First-principles data

BaLa2PbO6 in R-3 | HSE06 hybrid DFT | calculated lowest direct bandgap 4.359 eV | median of the optical transition energies 9.530 eV
In3MgIr in Pm-3m | DFT (PBEsol) | mean atomic volume 27.1 Å³ per atom
Sc4ZnAs4S in R3m, -1.5% axial strain in the [11-20] direction | r2SCAN meta-GGA (remark: doubtful) | electron effective mass m* 3.23 mₑ
NaBrF2 in R-3m, (0001) biaxial strain, ε_∥ = -3.6%, ε_⊥ = 0 | HSE06 hybrid DFT | calculated band-gap energy 3.00 eV
ordered SnSe0.8Te0.2 in Immm | PET-OMat-S (machine-learned potential) | mean atomic volume 28.8 Å³ per atom
Fe4Co3Pt2 in Imm2 | r2SCAN meta-GGA | mean atomic volume 12.6 Å³ per atom
Pd7Pt3Fe2 in C2/m | DFT (PBEsol) | net magnetization 0.76 μ_B/atom
SrClI in C2/m, constrained to the CaClI lattice | HSE06+D3(BJ) | electron effective mass m* 0.60 mₑ
GaIn6As6Sb in R3m | PET-OMAD-S (machine-learned potential) | elastic stiffness coefficient c44 22.65 GPa | Voigt-Reuss-Hill Poisson ratio ν_VRH 0.293 | Vickers hardness predicted by an empirical model 3.802 GPa | polycrystalline longitudinal sound velocity 3.933 km s⁻¹ | transverse sound velocity v_t of the polycrystalline aggregate 2.128 km s⁻¹ | elastic-constant Debye temperature T_D 231.8 K
C11H7N in P21, +2.25% biaxial strain in the (001) plane, other dimensions held | PET-MAD-S 1.6+D3(BJ) (machine-learned potential) | strain-induced change in total energy 0.558 meV atom⁻¹ | mean in-plane normal stress in the tension-positive convention 0.380 GPa
ordered Hf0.2Zr0.8Zn in P4/mmm | vdW-DF | density of states within about 0.2 eV of the Fermi energy 0.299 states/eV per atom
NbAlF3 in Pm-3m, on the lattice of NbInF3 | vdW-DF-cx | density of states within about 0.2 eV of the Fermi energy 1.321 states/eV per atom